Simulation summary

formula & symmetry & case & theory & remark & surface energy [J/m2] \\
\hline
TiO & P-6m2 & (11-20) surface, 8.4 Å film & PBEsol+U & doubtful: it includes the strain energy of another functional's geometry & 2.39 \\
LaMg2Ni & Cmcm & (0 0 1) surface, 4.1 Å film & GGA-PBEsol & - & 1.05 \\